DFT results

rock-salt PbSe [Fm-3m], point defect Ta_Pb, with the pure elements as reservoirs | rev-vdW-DF2 with HSE06 band edges (remark: not checked against measurements) | defect formation energy E^f for a mid-gap Fermi level: 0.22 eV | equilibrium charge state for a mid-gap Fermi level: 3 e
AlIn3As4 [P-43m], point defect Ag_Al, an ordered alloy, with the pure elements as reservoirs | rev-vdW-DF2 with HSE06 band edges (remark: not checked against measurements) | defect formation energy E^f for a mid-gap Fermi level: 2.71 eV | equilibrium charge state for a mid-gap Fermi level: -1 e
Zn4SeS3 [P-43m], point defect Co_Zn, an ordered alloy, with the pure elements as reservoirs | rev-vdW-DF2 with HSE06 band edges (remark: not checked against measurements) | defect formation energy E^f for a mid-gap Fermi level: 1.60 eV | equilibrium charge state for a mid-gap Fermi level: 0.00 e
Al3YN4 [Cm], point defect Li_Y, an ordered alloy, with the pure elements as reservoirs | r2SCAN with HSE06 band edges (remark: not converged with the cell's size; not checked against measurements) | defect formation energy E^f for a mid-gap Fermi level: 3.08 eV | equilibrium charge state for a mid-gap Fermi level: 0.00 e